Simulation summary

Formula  Symmetry  System  Theory  Calculated E_g [eV]  experiment
V2InO4  Fd-3m  cell parameters taken from V2AlO4  DFT (LDA)  0.00  -
Co2GeSi2  I4/mmm  -  DFT-PBE  0.00  -
AlPb2NbO6  Pmm2  -  DFT (LDA)  1.78  -
Bi2Sb2Se3Te3  R3m  ε_biax = -3% in the (0001) plane  PBE+D3(BJ)  0.21  -
InGa2As2Sb  P3m1  +1% biaxial strain in the (10-10) plane  DFT (LDA)  0.00  -
GaB3N2P2  Amm2  -  PBE0  1.30  -
RbInTe2  I4/mcm  -  GW (G0W0 from PBE)  1.94  -
LiTaO3  R-3c  -  HSE06@PBE  5.30  LiTaO3 (R3c): band gap 4.7 eV
lanthanum lutetium oxide (LaLuO3)  P3m1  ε_biax = +1% in the (0001) plane  HSE06@PBE  5.88  unstrained LaLuO3 (perovskite, Pnma): optical gap 5.6 eV
WSe3  P21/c  -  hybrid DFT (HSE06)  0.80  -
LiPtInPb  F-43m  -  DFT-PBEsol  0.00  -
1T-stannic selenide  P-3m1  -  GW (G0W0 from PBE)  0.74  band gap 1.02 eV